{"compound": "Mg3CoO6", "space_group": "R-3", "method": "DFT (PBEsol)", "remark": "doubtful: the cells may be in different spin or electronic states, so their differences needn't come from the stated change", "density of electronic states g(E) within roughly 0.4 eV on either side of the Fermi level [states/eV per atom]": 0.606}
{"compound": "Al2 C1 Cr5 N2", "space_group": "R-3m, No. 166", "system": "spin polarization neglected", "method": "HSE06 hybrid DFT", "density of electronic states g(E) within roughly 0.4 eV on either side of the Fermi level [states/eV per atom]": 0.656}
{"compound": "CrPd9Ag2", "space_group": "P4/mmm", "system": "spins ferromagnetic", "method": "DFT (PBEsol)", "density of electronic states g(E) within roughly 0.4 eV on either side of the Fermi level [states/eV per atom]": 1.136, "degree of spin polarisation around E_F [%]": 22.75, "largest on-site spin moment [μ_B]": 2.663}
{"compound": "Ag3 Cd1 Ti4 Zr4", "space_group": "I4mm, No. 107", "method": "r²SCAN+SOC", "density of electronic states g(E) within roughly 0.4 eV on either side of the Fermi level [states/eV per atom]": 0.825}
{"compound": "S6 Se2 Ta1 W3", "space_group": "P3m1, No. 156", "method": "GFN1-xTB (tight binding)", "density of electronic states g(E) within roughly 0.4 eV on either side of the Fermi level [states/eV per atom]": 0.321}
{"compound": "Hf1 Sn1 Ti3 Zr3", "space_group": "P3m1, No. 156", "method": "r2SCAN meta-GGA", "density of electronic states g(E) within roughly 0.4 eV on either side of the Fermi level [states/eV per atom]": 1.029}
{"compound": "InGaSe2", "space_group": "Fd-3m", "method": "r²SCAN-L", "density of electronic states g(E) within roughly 0.4 eV on either side of the Fermi level [states/eV per atom]": 0.289}
{"compound": "La3 N6 Ni2", "space_group": "I4/mmm, No. 139", "system": "pressure: 6 GPa", "method": "vdW-DF-C09", "remark": "doubtful: the average over energy may be far from the value at the Fermi level itself, and can even change the other way", "density of electronic states g(E) within roughly 0.4 eV on either side of the Fermi level [states/eV per atom]": 0.657}
{"compound": "Cu4 Pb2 S1 Se1 Te4", "space_group": "Cm, No. 8", "method": "r2SCAN meta-GGA", "density of electronic states g(E) within roughly 0.4 eV on either side of the Fermi level [states/eV per atom]": 0.540}
{"compound": "N8 Nb3 Ta5", "space_group": "Amm2, No. 38", "method": "r²SCAN+SOC", "density of electronic states g(E) within roughly 0.4 eV on either side of the Fermi level [states/eV per atom]": 0.164}
{"compound": "Pt5 S1 Se8 Te1", "space_group": "P3m1, No. 156", "system": "+0.75% biaxial strain parallel to (0001)", "method": "r²SCAN+D3(BJ)", "density of electronic states g(E) within roughly 0.4 eV on either side of the Fermi level [states/eV per atom]": 0.251, "strain energy per atom [meV/atom]": 1.364, "half-trace of the in-plane stress tensor (compression negative) [GPa]": 1.190}
{"compound": "Co6 Mo7", "space_group": "R-3m, No. 166", "system": "+4.5% [1-100] uniaxial strain, lateral dimensions fixed", "method": "HSE06 hybrid DFT", "density of electronic states g(E) within roughly 0.4 eV on either side of the Fermi level [states/eV per atom]": 0.582, "strain energy per atom [meV/atom]": 32.14, "longitudinal stress in uniaxial tension (+) or compression (−) [GPa]": 17.41}
{"compound": "C7 Ge4 Sn1", "space_group": "P3m1, No. 156", "method": "DFT (PBEsol)", "density of electronic states g(E) within roughly 0.4 eV on either side of the Fermi level [states/eV per atom]": 0.171}
{"compound": "Re3 S4 Te4 V1", "space_group": "R3m, No. 160", "system": "cell parameters taken from Re3SnS4Te4", "method": "HSE06 hybrid DFT", "density of electronic states g(E) within roughly 0.4 eV on either side of the Fermi level [states/eV per atom]": 0.206}
{"compound": "PuIn2", "space_group": "Cmmm", "method": "DFT-LDA", "remark": "not the ground state", "density of electronic states g(E) within roughly 0.4 eV on either side of the Fermi level [states/eV per atom]": 2.528, "largest on-site spin moment [μ_B]": 4.907}
{"compound": "Ge3 Ni2 Si1", "space_group": "Aem2, No. 39", "system": "pressure: 4.5 GPa", "method": "DFT-LDA", "density of electronic states g(E) within roughly 0.4 eV on either side of the Fermi level [states/eV per atom]": 0.342}
{"compound": "FeAu9Cu2", "space_group": "P4/mmm", "method": "DFT (PBEsol)", "density of electronic states g(E) within roughly 0.4 eV on either side of the Fermi level [states/eV per atom]": 0.563, "degree of spin polarisation around E_F [%]": -54.49, "largest on-site spin moment [μ_B]": 3.059}
{"compound": "Cd1 Cu2 Se4 Sn1", "space_group": "Aem2, No. 39", "method": "r2SCAN meta-GGA", "density of electronic states g(E) within roughly 0.4 eV on either side of the Fermi level [states/eV per atom]": 0.273, "configurational energy (I-4 ordering taken as zero) [meV/atom]": 64.75}
{"compound": "Co6VSi4", "space_group": "P-6m2", "method": "r2SCAN meta-GGA", "remark": "doubtful", "density of electronic states g(E) within roughly 0.4 eV on either side of the Fermi level [states/eV per atom]": 0.753, "degree of spin polarisation around E_F [%]": -22.47, "largest on-site spin moment [μ_B]": 0.927}
{"compound": "Lu1 Se2", "space_group": "Pma2, No. 28", "method": "DFT (PBEsol)", "density of electronic states g(E) within roughly 0.4 eV on either side of the Fermi level [states/eV per atom]": 0.113}
{"compound": "Ga1 Pt2 S3", "space_group": "Cm, No. 8", "method": "TM", "density of electronic states g(E) within roughly 0.4 eV on either side of the Fermi level [states/eV per atom]": 0.319}
{"compound": "Pu3Cd", "space_group": "P4mm", "method": "PBEsol+SOC", "density of electronic states g(E) within roughly 0.4 eV on either side of the Fermi level [states/eV per atom]": 2.501, "largest on-site spin moment [μ_B]": 3.695, "magnitude of the largest atomic orbital magnetic moment [μ_B]": 1.485}
{"compound": "Co1 Ni5 S8", "space_group": "F-43m, No. 216", "system": "uniaxial strain ε = +0.8% along [110]", "method": "optPBE-vdW", "density of electronic states g(E) within roughly 0.4 eV on either side of the Fermi level [states/eV per atom]": 0.596}
{"compound": "Ta4VB6", "space_group": "Cmmm", "method": "LAK", "density of electronic states g(E) within roughly 0.4 eV on either side of the Fermi level [states/eV per atom]": 0.288}